Computed values

At the DFT-r2SCAN level, LiCu2PS4 (I-4) (no spin) shows a calculated band gap of 1.65 eV.
According to DFT-r2SCAN, In₂Ag₇Gd₃ (I4/mmm, No. 139) has a largest atomic moment of 7.13 μB, a magnetisation of 0.33 T, a size of the spin polarisation at Fermi level of 3 % and a lead of parallel spins over the best other order of -12 meV per magnetic atom.
According to DFT-r2SCAN, Y2ZrO5 (C2/c) has a calculated band gap of 3.86 eV.
At the r2SCAN+U level, Mn₂CuF₆ (C2, No. 5) (remark: the magnetic order is undecided) shows a largest atomic moment of 4.23 μB, a magnetisation of 0.24 T and a lead of parallel spins over the best other order of -33 meV per magnetic atom.
At the DFT-r2SCAN level, Al₈Mn₄Sm (I4/mmm, No. 139) (remark: 4f levels left out) shows a calculated band gap of 0.00 eV.
At the r2SCAN+rVV10 level, PdSeS (P2₁/c, No. 14) shows a volume of 20.7 Å³/atom.
At the a study of an altermagnet's splitting in HSE06 (with r2SCAN's k-mesh correction) level, hexagonal NiSe (remark: from a coarse k-mesh) shows a mean altermagnetic splitting in HSE06 of 0.521 eV.
According to DFT-r2SCAN, Ti₂CN₄ (P3̄m1, No. 164) has a density of 3.71 g/cm³ and a cohesive energy of 6.17 eV/atom.
At the DFT-r2SCAN level, V4FeIrSi2 (Pm) shows a volume of 12.6 Å³/atom.
According to DFT-PBE, Si5B2S (I-42m) has a shear modulus of 79 GPa and a Young's modulus of 191 GPa.
At the DFT-r2SCAN level, FeSbO₃ (Ima2, No. 46) shows a net moment of 0.00 μB/atom.
At the DFT-PBE level, FeBa₂Cl₆ (Fm3̄m, No. 225) shows a density of 3.88 g/cm³, an energy above competing phases of 99 meV/atom and a cohesive energy of 3.83 eV/atom.
According to DFT-HSE06, NaSmO2 (Cccm) (remark: 4f moments left out) has a net moment of 0.00 μB/atom.
At the DFT-r2SCAN level, Sn₂Ir₂HfSb (P3m1, No. 156) shows a density of 12.04 g/cm³, an energy above competing phases of 24 meV/atom, a cohesive energy of 5.59 eV/atom and a states at Fermi level of 0.22 per eV per atom.
According to DFT-HSE06, NpRa₂KO₆ (I4/m, No. 87) has a calculated least direct gap of 3.23 eV.
At the r2SCAN+U level, FeGaO₄H₂ (Fdd2, No. 43) shows a density of 4.95 g/cm³ and an energy above competing phases of 29 meV/atom.